{"compound": "La3ZnGa3Ge2", "space_group": "P-62m", "method": "DFT (r2SCAN)", "average interband ε₂ between 800 and 2500 nm": 45}